Relaxed structures from a DFT study of Al(CH3CH(CH2)CH3)3 adsorbed on Al-terminated RuAl(100) precovered with 2.5 (Cp) per nm²

They can include metastable forms and reference structures, such as a clean host or a free molecule. Learned potentials proposed many of the starting structures, and made any amorphous part.

A slab (Al72C20H20Ru54), relaxed in rev-vdW-DF2 with the first 72 atoms held:
166
Lattice="12.6974 0 0 0 12.6974 0 0 0 27.5" pbc="T T F"
Al 0 0 6
Al 4.233 0 6
Al 8.465 0 6
Al 2.116 2.116 6
Al 6.349 2.116 6
Al 10.581 2.116 6
Al 0 4.233 6
Al 4.233 4.233 6
Al 8.465 4.233 6
Al 2.116 6.349 6
Al 6.349 6.349 6
Al 10.581 6.349 6
Al 0 8.465 6
Al 4.233 8.465 6
Al 8.465 8.465 6
Al 2.116 10.581 6
Al 6.349 10.581 6
Al 10.581 10.581 6
Ru 2.116 0 7.496
Ru 6.349 0 7.496
Ru 10.581 0 7.496
Ru 0 2.116 7.496
Ru 4.233 2.116 7.496
Ru 8.465 2.116 7.496
Ru 2.116 4.233 7.496
Ru 6.349 4.233 7.496
Ru 10.581 4.233 7.496
Ru 0 6.349 7.496
Ru 4.233 6.349 7.496
Ru 8.465 6.349 7.496
Ru 2.116 8.465 7.496
Ru 6.349 8.465 7.496
Ru 10.581 8.465 7.496
Ru 0 10.581 7.496
Ru 4.233 10.581 7.496
Ru 8.465 10.581 7.496
Al 0 0 8.993
Al 4.233 0 8.993
Al 8.465 0 8.993
Al 2.116 2.116 8.993
Al 6.349 2.116 8.993
Al 10.581 2.116 8.993
Al 0 4.233 8.993
Al 4.233 4.233 8.993
Al 8.465 4.233 8.993
Al 2.116 6.349 8.993
Al 6.349 6.349 8.993
Al 10.581 6.349 8.993
Al 0 8.465 8.993
Al 4.233 8.465 8.993
Al 8.465 8.465 8.993
Al 2.116 10.581 8.993
Al 6.349 10.581 8.993
Al 10.581 10.581 8.993
Ru 2.116 0 10.489
Ru 6.349 0 10.489
Ru 10.581 0 10.489
Ru 0 2.116 10.489
Ru 4.233 2.116 10.489
Ru 8.465 2.116 10.489
Ru 2.116 4.233 10.489
Ru 6.349 4.233 10.489
Ru 10.581 4.233 10.489
Ru 0 6.349 10.489
Ru 4.233 6.349 10.489
Ru 8.465 6.349 10.489
Ru 2.116 8.465 10.489
Ru 6.349 8.465 10.489
Ru 10.581 8.465 10.489
Ru 0 10.581 10.489
Ru 4.233 10.581 10.489
Ru 8.465 10.581 10.489
Al 12.683 0.01 11.962
Al 2.108 2.13 11.973
Al 6.335 2.117 11.958
Al 10.6 2.108 11.975
Al 0.005 4.23 11.967
Al 4.233 4.225 11.961
Al 8.467 4.25 11.962
Al 10.571 6.343 11.963
Al 2.114 6.35 11.967
Al 6.367 6.35 11.966
Al 0.02 8.46 11.963
Al 4.22 8.481 11.977
Al 8.455 8.455 11.968
Al 2.126 10.567 11.96
Al 6.347 10.579 11.968
Al 10.575 10.602 11.96
Al 4.246 12.692 11.966
Al 8.468 12.687 11.963
Ru 2.131 0.02 13.459
Ru 6.326 0.005 13.543
Ru 4.226 2.112 13.542
Ru 8.479 2.123 13.454
Ru 6.366 4.248 13.521
Ru 10.573 4.24 13.51
Ru 0.008 6.37 13.524
Ru 4.254 6.37 13.473
Ru 6.343 8.447 13.527
Ru 10.6 8.475 13.461
Ru 8.477 10.591 13.535
Ru 12.693 10.569 13.492
Ru 12.683 2.118 13.566
Ru 2.122 4.202 13.55
Ru 8.44 6.318 13.597
Ru 2.098 8.472 13.584
Ru 4.231 10.563 13.558
Ru 10.588 12.691 13.583
Al 8.451 0.048 14.784
Al 6.386 2.135 14.757
Al 4.251 4.265 14.755
Al 12.685 4.252 14.764
Al 2.153 6.331 14.766
Al 10.582 6.387 14.775
Al 8.504 8.459 14.755
Al 10.601 10.531 14.848
Al 2.097 10.629 14.766
Al 6.356 10.574 14.764
Al 0.045 12.679 14.767
Al 2.103 2.059 14.931
Al 10.526 2.136 14.893
Al 8.479 4.16 14.892
Al 6.3 6.338 14.926
Al 4.218 8.422 14.906
Al 12.644 8.478 14.934
Al 4.182 12.686 14.865
C 2.2 1.649 17.204
C 10 2.599 17.191
C 8.961 3.612 17.201
H 6.366 8.548 17.243
C 12.251 8.617 17.165
C 3.543 1.146 17.28
H 4.444 1.756 17.271
H 11.06 2.813 17.344
C 5.872 6.367 17.28
C 5.611 7.765 17.271
C 4.211 7.968 17.313
C 11.503 9.849 17.282
H 11.942 10.845 17.319
C 1.334 0.519 17.428
H 1.929 2.683 17.436
H 9.151 4.677 17.353
C 11.311 7.556 17.418
H 0.618 8.543 17.41
C 3.494 12.446 17.423
C 9.372 1.355 17.463
C 7.736 2.953 17.472
C 4.602 5.71 17.467
H 6.846 5.922 17.492
H 11.573 6.501 17.515
C 3.601 6.676 17.481
H 3.723 8.928 17.495
C 10.156 9.53 17.511
C 2.116 12.065 17.531
H 9.887 0.401 17.571
H 0.251 0.578 17.554
C 7.983 1.566 17.593
H 6.771 3.443 17.598
H 4.458 4.638 17.613
H 2.535 6.493 17.632
C 10.039 8.11 17.589
H 4.35 11.789 17.576
H 9.346 10.245 17.659
H 1.748 11.057 17.726
H 7.236 0.8 17.798
H 9.121 7.558 17.791

A slab (Al72C20H20Ru54), relaxed in rev-vdW-DF2 with the first 72 atoms held:
166
Lattice="12.6974 0 0 0 12.6974 0 0 0 27.5" pbc="T T F"
Al 0 0 6
Al 4.233 0 6
Al 8.465 0 6
Al 2.116 2.116 6
Al 6.349 2.116 6
Al 10.581 2.116 6
Al 0 4.233 6
Al 4.233 4.233 6
Al 8.465 4.233 6
Al 2.116 6.349 6
Al 6.349 6.349 6
Al 10.581 6.349 6
Al 0 8.465 6
Al 4.233 8.465 6
Al 8.465 8.465 6
Al 2.116 10.581 6
Al 6.349 10.581 6
Al 10.581 10.581 6
Ru 2.116 0 7.496
Ru 6.349 0 7.496
Ru 10.581 0 7.496
Ru 0 2.116 7.496
Ru 4.233 2.116 7.496
Ru 8.465 2.116 7.496
Ru 2.116 4.233 7.496
Ru 6.349 4.233 7.496
Ru 10.581 4.233 7.496
Ru 0 6.349 7.496
Ru 4.233 6.349 7.496
Ru 8.465 6.349 7.496
Ru 2.116 8.465 7.496
Ru 6.349 8.465 7.496
Ru 10.581 8.465 7.496
Ru 0 10.581 7.496
Ru 4.233 10.581 7.496
Ru 8.465 10.581 7.496
Al 0 0 8.993
Al 4.233 0 8.993
Al 8.465 0 8.993
Al 2.116 2.116 8.993
Al 6.349 2.116 8.993
Al 10.581 2.116 8.993
Al 0 4.233 8.993
Al 4.233 4.233 8.993
Al 8.465 4.233 8.993
Al 2.116 6.349 8.993
Al 6.349 6.349 8.993
Al 10.581 6.349 8.993
Al 0 8.465 8.993
Al 4.233 8.465 8.993
Al 8.465 8.465 8.993
Al 2.116 10.581 8.993
Al 6.349 10.581 8.993
Al 10.581 10.581 8.993
Ru 2.116 0 10.489
Ru 6.349 0 10.489
Ru 10.581 0 10.489
Ru 0 2.116 10.489
Ru 4.233 2.116 10.489
Ru 8.465 2.116 10.489
Ru 2.116 4.233 10.489
Ru 6.349 4.233 10.489
Ru 10.581 4.233 10.489
Ru 0 6.349 10.489
Ru 4.233 6.349 10.489
Ru 8.465 6.349 10.489
Ru 2.116 8.465 10.489
Ru 6.349 8.465 10.489
Ru 10.581 8.465 10.489
Ru 0 10.581 10.489
Ru 4.233 10.581 10.489
Ru 8.465 10.581 10.489
Al 4.243 0.015 11.96
Al 8.464 0.002 11.969
Al 2.137 2.122 11.963
Al 6.337 2.101 11.977
Al 10.571 2.123 11.968
Al 4.23 4.232 11.968
Al 8.483 4.23 11.965
Al 12.688 4.241 11.964
Al 10.584 6.332 11.96
Al 2.12 6.351 11.969
Al 6.346 6.355 11.959
Al 0.02 8.472 11.978
Al 4.224 8.451 11.972
Al 8.452 8.466 11.957
Al 2.102 10.571 11.961
Al 6.364 10.587 11.967
Al 10.584 10.592 11.964
Al 12.691 12.678 11.96
Ru 2.113 0.012 13.489
Ru 0.018 2.11 13.46
Ru 8.458 2.133 13.527
Ru 2.123 4.213 13.524
Ru 6.369 4.211 13.475
Ru 8.476 6.334 13.516
Ru 12.692 6.345 13.52
Ru 6.34 8.468 13.541
Ru 10.598 8.463 13.454
Ru 4.247 10.563 13.456
Ru 8.445 10.576 13.546
Ru 10.594 12.682 13.54
Ru 6.348 0.019 13.557
Ru 4.214 2.11 13.585
Ru 10.557 4.257 13.594
Ru 4.237 6.38 13.551
Ru 2.1 8.465 13.566
Ru 0.007 10.587 13.576
Al 8.472 0.007 14.766
Al 0.023 0.05 14.839
Al 10.619 2.116 14.755
Al 0.001 4.193 14.782
Al 4.267 4.251 14.765
Al 2.106 6.333 14.769
Al 6.363 6.317 14.757
Al 10.588 6.418 14.849
Al 8.501 8.446 14.752
Al 10.572 10.527 14.803
Al 2.16 10.602 14.766
Al 4.213 12.649 14.767
Al 2.063 2.101 14.932
Al 6.334 2.16 14.911
Al 8.417 4.243 14.922
Al 4.216 8.527 14.93
Al 12.645 8.454 14.921
Al 6.299 10.592 14.859
C 1.676 1.958 17.161
H 8.519 2.067 17.244
C 12.198 8.244 17.169
C 4.311 8.95 17.199
C 0.855 0.772 17.289
C 6.351 2.606 17.302
C 7.75 2.836 17.271
C 7.983 4.236 17.289
C 11.252 7.154 17.274
H 6.556 8.877 17.281
C 5.646 9.474 17.282
H 1.237 12.45 17.343
H 2.744 1.971 17.401
C 0.802 3.074 17.412
H 11.527 6.102 17.366
H 4.054 7.913 17.436
H 0.566 8.133 17.394
C 11.455 9.447 17.407
C 3.427 10.067 17.418
C 5.574 10.869 17.43
C 12.23 1.174 17.53
H 5.882 1.638 17.493
C 5.719 3.887 17.476
H 1.127 4.112 17.499
H 8.951 4.7 17.49
C 6.702 4.87 17.47
C 9.979 7.702 17.509
H 2.344 9.993 17.541
H 11.888 10.444 17.492
C 4.191 11.23 17.527
C 12.198 2.597 17.596
H 4.649 4.05 17.624
H 6.54 5.941 17.617
C 10.101 9.118 17.57
H 6.42 11.54 17.581
H 11.38 0.51 17.684
H 9.06 7.135 17.661
H 3.806 12.232 17.721
H 11.315 3.204 17.797
H 9.29 9.82 17.761

A slab (Al72C20H20Ru54), relaxed in rev-vdW-DF2 with the first 72 atoms held:
166
Lattice="12.6974 0 0 0 12.6974 0 0 0 27.5" pbc="T T F"
Al 0 0 6
Al 4.233 0 6
Al 8.465 0 6
Al 2.116 2.116 6
Al 6.349 2.116 6
Al 10.581 2.116 6
Al 0 4.233 6
Al 4.233 4.233 6
Al 8.465 4.233 6
Al 2.116 6.349 6
Al 6.349 6.349 6
Al 10.581 6.349 6
Al 0 8.465 6
Al 4.233 8.465 6
Al 8.465 8.465 6
Al 2.116 10.581 6
Al 6.349 10.581 6
Al 10.581 10.581 6
Ru 2.116 0 7.496
Ru 6.349 0 7.496
Ru 10.581 0 7.496
Ru 0 2.116 7.496
Ru 4.233 2.116 7.496
Ru 8.465 2.116 7.496
Ru 2.116 4.233 7.496
Ru 6.349 4.233 7.496
Ru 10.581 4.233 7.496
Ru 0 6.349 7.496
Ru 4.233 6.349 7.496
Ru 8.465 6.349 7.496
Ru 2.116 8.465 7.496
Ru 6.349 8.465 7.496
Ru 10.581 8.465 7.496
Ru 0 10.581 7.496
Ru 4.233 10.581 7.496
Ru 8.465 10.581 7.496
Al 0 0 8.993
Al 4.233 0 8.993
Al 8.465 0 8.993
Al 2.116 2.116 8.993
Al 6.349 2.116 8.993
Al 10.581 2.116 8.993
Al 0 4.233 8.993
Al 4.233 4.233 8.993
Al 8.465 4.233 8.993
Al 2.116 6.349 8.993
Al 6.349 6.349 8.993
Al 10.581 6.349 8.993
Al 0 8.465 8.993
Al 4.233 8.465 8.993
Al 8.465 8.465 8.993
Al 2.116 10.581 8.993
Al 6.349 10.581 8.993
Al 10.581 10.581 8.993
Ru 2.116 0 10.489
Ru 6.349 0 10.489
Ru 10.581 0 10.489
Ru 0 2.116 10.489
Ru 4.233 2.116 10.489
Ru 8.465 2.116 10.489
Ru 2.116 4.233 10.489
Ru 6.349 4.233 10.489
Ru 10.581 4.233 10.489
Ru 0 6.349 10.489
Ru 4.233 6.349 10.489
Ru 8.465 6.349 10.489
Ru 2.116 8.465 10.489
Ru 6.349 8.465 10.489
Ru 10.581 8.465 10.489
Ru 0 10.581 10.489
Ru 4.233 10.581 10.489
Ru 8.465 10.581 10.489
Al 12.677 0.005 11.969
Al 2.111 2.132 11.968
Al 6.335 2.118 11.96
Al 10.592 2.106 11.977
Al 0.003 4.231 11.965
Al 4.232 4.224 11.961
Al 8.465 4.249 11.962
Al 6.366 6.349 11.968
Al 10.569 6.34 11.963
Al 2.114 6.352 11.967
Al 0.021 8.467 11.966
Al 4.22 8.476 11.974
Al 8.453 8.456 11.966
Al 2.121 10.562 11.96
Al 6.349 10.578 11.965
Al 10.579 10.607 11.965
Al 4.247 12.695 11.961
Al 8.478 12.688 11.968
Ru 2.114 0.013 13.443
Ru 6.339 0.004 13.538
Ru 8.478 2.121 13.46
Ru 12.669 2.108 13.543
Ru 2.119 4.206 13.549
Ru 6.359 4.247 13.525
Ru 10.572 4.24 13.515
Ru 0.004 6.371 13.52
Ru 4.251 6.366 13.475
Ru 6.345 8.446 13.529
Ru 10.596 8.471 13.451
Ru 4.232 10.555 13.549
Ru 8.477 10.595 13.535
Ru 12.695 10.584 13.506
Ru 4.226 2.118 13.558
Ru 8.438 6.323 13.594
Ru 2.095 8.474 13.589
Ru 10.614 12.695 13.605
Al 8.47 0.049 14.793
Al 6.386 2.133 14.767
Al 12.682 4.242 14.753
Al 4.245 4.27 14.771
Al 2.147 6.334 14.767
Al 10.581 6.394 14.786
Al 8.506 8.464 14.758
Al 10.603 10.529 14.838
Al 2.1 10.634 14.777
Al 6.356 10.573 14.764
Al 4.181 12.682 14.791
Al 2.084 2.054 14.874
Al 10.526 2.136 14.921
Al 8.473 4.166 14.864
Al 6.299 6.338 14.936
Al 4.221 8.417 14.893
Al 12.635 8.486 14.924
Al 0.078 12.692 14.882
C 0.751 0.295 17.231
C 1.566 1.487 17.228
C 10.072 2.4 17.177
C 5.894 6.391 17.248
C 12.189 8.577 17.167
H 1.184 2.502 17.346
C 9.149 3.514 17.255
H 9.447 4.56 17.343
C 5.543 7.774 17.281
H 6.247 8.604 17.261
C 11.317 9.722 17.3
H 12.376 0.293 17.443
C 2.91 1.087 17.419
C 9.304 1.22 17.436
H 11.139 2.495 17.399
C 4.671 5.654 17.449
C 11.364 7.419 17.383
C 4.139 7.884 17.364
H 0.558 8.6 17.413
H 11.649 10.756 17.385
C 1.626 11.891 17.432
H 9.712 0.213 17.532
H 3.764 1.758 17.506
C 7.864 2.996 17.503
H 6.894 6.011 17.473
H 11.735 6.397 17.469
C 3.611 6.556 17.503
H 3.586 8.81 17.533
C 10.009 9.26 17.517
C 2.951 12.372 17.51
C 7.956 1.58 17.589
H 6.957 3.583 17.643
H 4.598 4.572 17.58
C 10.039 7.836 17.562
H 1.315 10.856 17.58
H 2.562 6.303 17.663
H 9.13 9.886 17.669
H 3.84 11.767 17.689
H 7.13 0.897 17.784
H 9.182 7.19 17.751

A slab (Al72C20H20Ru54), relaxed in rev-vdW-DF2 with the first 72 atoms held:
166
Lattice="12.6974 0 0 0 12.6974 0 0 0 27.5" pbc="T T F"
Al 0 0 6
Al 4.233 0 6
Al 8.465 0 6
Al 2.116 2.116 6
Al 6.349 2.116 6
Al 10.581 2.116 6
Al 0 4.233 6
Al 4.233 4.233 6
Al 8.465 4.233 6
Al 2.116 6.349 6
Al 6.349 6.349 6
Al 10.581 6.349 6
Al 0 8.465 6
Al 4.233 8.465 6
Al 8.465 8.465 6
Al 2.116 10.581 6
Al 6.349 10.581 6
Al 10.581 10.581 6
Ru 2.116 0 7.496
Ru 6.349 0 7.496
Ru 10.581 0 7.496
Ru 0 2.116 7.496
Ru 4.233 2.116 7.496
Ru 8.465 2.116 7.496
Ru 2.116 4.233 7.496
Ru 6.349 4.233 7.496
Ru 10.581 4.233 7.496
Ru 0 6.349 7.496
Ru 4.233 6.349 7.496
Ru 8.465 6.349 7.496
Ru 2.116 8.465 7.496
Ru 6.349 8.465 7.496
Ru 10.581 8.465 7.496
Ru 0 10.581 7.496
Ru 4.233 10.581 7.496
Ru 8.465 10.581 7.496
Al 0 0 8.993
Al 4.233 0 8.993
Al 8.465 0 8.993
Al 2.116 2.116 8.993
Al 6.349 2.116 8.993
Al 10.581 2.116 8.993
Al 0 4.233 8.993
Al 4.233 4.233 8.993
Al 8.465 4.233 8.993
Al 2.116 6.349 8.993
Al 6.349 6.349 8.993
Al 10.581 6.349 8.993
Al 0 8.465 8.993
Al 4.233 8.465 8.993
Al 8.465 8.465 8.993
Al 2.116 10.581 8.993
Al 6.349 10.581 8.993
Al 10.581 10.581 8.993
Ru 2.116 0 10.489
Ru 6.349 0 10.489
Ru 10.581 0 10.489
Ru 0 2.116 10.489
Ru 4.233 2.116 10.489
Ru 8.465 2.116 10.489
Ru 2.116 4.233 10.489
Ru 6.349 4.233 10.489
Ru 10.581 4.233 10.489
Ru 0 6.349 10.489
Ru 4.233 6.349 10.489
Ru 8.465 6.349 10.489
Ru 2.116 8.465 10.489
Ru 6.349 8.465 10.489
Ru 10.581 8.465 10.489
Ru 0 10.581 10.489
Ru 4.233 10.581 10.489
Ru 8.465 10.581 10.489
Al 4.242 0.028 11.97
Al 8.464 0.003 11.976
Al 2.139 2.122 11.963
Al 6.348 2.095 11.984
Al 10.572 2.11 11.969
Al 4.204 4.23 11.981
Al 8.483 4.223 11.965
Al 12.69 4.249 11.976
Al 10.591 6.337 11.957
Al 2.118 6.352 11.975
Al 6.338 6.375 11.969
Al 4.232 8.444 11.983
Al 0.012 8.459 11.97
Al 8.446 8.471 11.961
Al 2.097 10.574 11.968
Al 6.377 10.58 11.98
Al 10.588 10.598 11.977
Al 12.687 12.684 11.958
Ru 12.696 2.13 13.448
Ru 6.346 4.235 13.411
Ru 4.237 10.584 13.41
Ru 6.326 0.018 13.544
Ru 8.48 2.145 13.525
Ru 2.107 4.23 13.533
Ru 10.559 4.234 13.545
Ru 8.448 6.324 13.477
Ru 4.257 6.366 13.543
Ru 2.103 8.495 13.527
Ru 10.592 8.479 13.45
Ru 0.02 10.578 13.55
Ru 8.472 10.579 13.536
Ru 2.134 12.675 13.481
Ru 4.242 2.105 13.573
Ru 12.692 6.325 13.554
Ru 6.334 8.454 13.568
Ru 10.587 12.673 13.557
Al 0.034 0.037 14.76
Al 8.447 0.021 14.768
Al 2.082 2.09 14.785
Al 10.63 2.111 14.837
Al 2.135 6.369 14.764
Al 10.546 6.387 14.762
Al 8.495 8.435 14.762
Al 4.263 4.239 14.856
Al 12.677 4.171 14.926
Al 12.658 8.452 14.853
Al 10.589 10.515 14.931
Al 6.319 10.587 14.859
Al 6.375 2.184 14.966
Al 8.418 4.243 14.997
Al 6.372 6.292 14.966
Al 4.204 8.531 14.967
Al 2.171 10.593 14.996
Al 4.213 12.644 14.967
C 6.579 3.006 16.91
C 7.521 4.246 16.852
C 6.554 5.47 16.902
C 4.011 9.354 16.909
C 3.072 10.599 16.851
C 4.045 11.82 16.898
C 12.531 3.761 17.14
C 10.661 10.072 17.161
C 11.418 2.842 17.267
H 10.371 3.14 17.349
C 5.259 3.535 17.276
C 5.239 4.912 17.264
C 11.964 9.463 17.266
C 5.333 9.879 17.271
H 0.214 10 17.296
C 5.36 11.255 17.253
C 1.023 2.985 17.369
H 2.029 3.398 17.449
H 12.453 4.824 17.389
C 11.795 8.08 17.433
C 9.705 9.014 17.374
H 10.466 11.116 17.423
C 0.662 1.642 17.538
C 11.936 1.558 17.491
H 6.933 2.174 17.541
H 4.407 2.906 17.55
H 4.372 5.52 17.538
C 10.392 7.805 17.504
H 3.655 8.526 17.545
H 6.184 9.248 17.544
H 8.629 9.159 17.485
H 6.231 11.859 17.526
H 6.887 6.299 17.55
H 12.596 7.357 17.587
H 3.723 12.645 17.558
H 11.347 0.656 17.65
H 1.343 0.813 17.729
H 8.205 4.257 17.721
H 9.937 6.83 17.691
H 2.395 10.612 17.726

A slab (Al73C32H47Ru54), relaxed in rev-vdW-DF2 with the first 72 atoms held:
206
Lattice="12.6974 0 0 0 12.6974 0 0 0 30" pbc="T T F"
Al 0 0 6
Al 4.233 0 6
Al 8.465 0 6
Al 2.116 2.116 6
Al 6.349 2.116 6
Al 10.581 2.116 6
Al 0 4.233 6
Al 4.233 4.233 6
Al 8.465 4.233 6
Al 2.116 6.349 6
Al 6.349 6.349 6
Al 10.581 6.349 6
Al 0 8.465 6
Al 4.233 8.465 6
Al 8.465 8.465 6
Al 2.116 10.581 6
Al 6.349 10.581 6
Al 10.581 10.581 6
Ru 2.116 0 7.496
Ru 6.349 0 7.496
Ru 10.581 0 7.496
Ru 0 2.116 7.496
Ru 4.233 2.116 7.496
Ru 8.465 2.116 7.496
Ru 2.116 4.233 7.496
Ru 6.349 4.233 7.496
Ru 10.581 4.233 7.496
Ru 0 6.349 7.496
Ru 4.233 6.349 7.496
Ru 8.465 6.349 7.496
Ru 2.116 8.465 7.496
Ru 6.349 8.465 7.496
Ru 10.581 8.465 7.496
Ru 0 10.581 7.496
Ru 4.233 10.581 7.496
Ru 8.465 10.581 7.496
Al 0 0 8.993
Al 4.233 0 8.993
Al 8.465 0 8.993
Al 2.116 2.116 8.993
Al 6.349 2.116 8.993
Al 10.581 2.116 8.993
Al 0 4.233 8.993
Al 4.233 4.233 8.993
Al 8.465 4.233 8.993
Al 2.116 6.349 8.993
Al 6.349 6.349 8.993
Al 10.581 6.349 8.993
Al 0 8.465 8.993
Al 4.233 8.465 8.993
Al 8.465 8.465 8.993
Al 2.116 10.581 8.993
Al 6.349 10.581 8.993
Al 10.581 10.581 8.993
Ru 2.116 0 10.489
Ru 6.349 0 10.489
Ru 10.581 0 10.489
Ru 0 2.116 10.489
Ru 4.233 2.116 10.489
Ru 8.465 2.116 10.489
Ru 2.116 4.233 10.489
Ru 6.349 4.233 10.489
Ru 10.581 4.233 10.489
Ru 0 6.349 10.489
Ru 4.233 6.349 10.489
Ru 8.465 6.349 10.489
Ru 2.116 8.465 10.489
Ru 6.349 8.465 10.489
Ru 10.581 8.465 10.489
Ru 0 10.581 10.489
Ru 4.233 10.581 10.489
Ru 8.465 10.581 10.489
Al 4.242 0.021 11.967
Al 2.138 2.124 11.963
Al 6.342 2.097 11.982
Al 10.574 2.111 11.967
Al 4.204 4.221 11.977
Al 8.484 4.225 11.966
Al 12.687 4.247 11.979
Al 10.593 6.336 11.957
Al 2.116 6.352 11.973
Al 6.341 6.374 11.965
Al 0.016 8.46 11.969
Al 4.231 8.452 11.966
Al 8.449 8.474 11.959
Al 2.102 10.574 11.96
Al 6.37 10.582 11.976
Al 10.584 10.598 11.975
Al 8.463 12.696 11.976
Al 12.689 12.684 11.959
Ru 6.345 4.236 13.41
Ru 10.592 8.48 13.443
Ru 2.131 0.001 13.488
Ru 6.332 0.032 13.549
Ru 0.003 2.129 13.464
Ru 8.465 2.143 13.516
Ru 2.106 4.23 13.532
Ru 10.56 4.241 13.549
Ru 4.255 6.339 13.531
Ru 8.45 6.324 13.479
Ru 4.237 10.594 13.45
Ru 4.239 2.103 13.585
Ru 12.693 6.328 13.561
Ru 6.361 8.443 13.568
Ru 2.091 8.478 13.551
Ru 0.013 10.578 13.562
Ru 8.466 10.579 13.557
Ru 10.584 12.664 13.556
Al 0.025 0.032 14.758
Al 8.453 0.027 14.778
Al 2.084 2.109 14.806
Al 10.605 2.109 14.784
Al 2.134 6.347 14.774
Al 10.546 6.39 14.766
Al 8.517 8.428 14.779
Al 4.228 8.496 14.766
Al 2.181 10.606 14.831
Al 6.306 10.59 14.804
Al 4.262 4.225 14.863
Al 12.675 4.177 14.926
Al 12.634 8.452 14.864
Al 10.586 10.507 14.936
Al 4.223 12.648 14.924
Al 6.373 2.196 14.973
Al 8.421 4.244 14.999
Al 6.378 6.286 14.964
C 7.513 4.264 16.847
C 6.56 3.028 16.903
C 6.552 5.495 16.901
C 4.058 12.189 17.146
C 12.606 3.83 17.181
C 10.71 9.986 17.16
C 11.565 2.847 17.308
H 10.496 3.072 17.307
C 5.245 3.569 17.273
C 5.237 4.946 17.272
C 11.947 9.243 17.251
H 0.24 9.688 17.341
C 2.99 11.218 17.254
H 3.938 0.551 17.396
C 1.151 3.146 17.421
H 12.453 4.892 17.392
C 11.637 7.886 17.423
C 9.656 9.028 17.361
H 1.933 11.467 17.359
C 5.279 11.47 17.371
H 6.912 2.205 17.544
H 2.123 3.631 17.502
H 6.893 6.322 17.549
C 10.216 7.75 17.479
H 8.6 9.28 17.48
C 3.564 9.957 17.484
C 4.979 10.109 17.538
H 10.625 11.036 17.458
H 6.262 11.929 17.465
H 11.65 0.633 17.587
C 12.165 1.596 17.556
C 0.887 1.786 17.601
H 4.389 2.951 17.563
H 4.375 5.557 17.557
H 12.362 7.087 17.572
H 3.016 9.026 17.637
H 8.194 4.267 17.72
H 9.668 6.824 17.662
H 5.698 9.312 17.732
H 1.624 1.016 17.819
H 9.303 1.16 17.971
H 8.397 11.614 18.273
H 8.722 2.511 18.923
C 9.129 1.486 19.02
H 0.328 11.972 18.963
H 7.072 0.812 19.143
H 10.579 4.819 19.083
C 8.326 11.799 19.359
C 8.042 0.58 19.632
H 7.529 11.152 19.76
H 9.28 11.479 19.807
H 12.469 10.593 19.934
H 1.508 11.002 19.884
C 0.492 11.426 19.909
Al 10.889 1.719 19.971
H 12.566 6.042 19.994
H 12.572 3.595 20.154
C 10.77 4.805 20.176
H 1.298 1.407 20.256
H 11.074 6.984 20.257
C 11.531 3.517 20.529
C 11.597 6.051 20.52
H 8.772 4.016 20.617
H 8.866 5.793 20.614
C 9.411 4.872 20.879
C 11.569 0.231 21.128
C 1.366 0.757 21.144
C 7.845 0.845 21.127
H 10.856 12.086 21.075
C 0.299 12.358 21.106
H 2.381 0.328 21.172
H 7.621 1.906 21.315
H 7.011 0.25 21.534
H 11.645 3.475 21.633
H 11.812 6.073 21.601
H 8.749 0.581 21.702
H 1.244 1.398 22.031
H 9.546 4.867 21.974
H 0.441 11.737 22.013
H 11.394 0.687 22.128
